Simulation summary

Q: What does r2SCAN give for cubic Ti2OsRu3Si2 (Pn-3m, cubic)?
A: The ΔE_mix vs. Fm-3m TiRu2Si and Fm-3m TiOs2Si is 0.167 meV per atom.